the reaction CH4* → CH3* + H* on Si-terminated IrSi(011) (axes b < a < c) precovered with 8.9 CH3 per nm², 1.57 nm² cell
functional: RPBE//rev-vdW-DF2
remark: the layer has a lower arrangement that the search missed; counts from the reactant's rearranged layer; the top may be too high, as its layer is in a higher form than the reactant's
E_a,rev (from separately adsorbed products): 1.32 eV
transition-state energy relative to the gas-phase reactant: 2.76 eV
transition-state energy relative to that on the clean surface, both referenced to the gas phase: 1.40 eV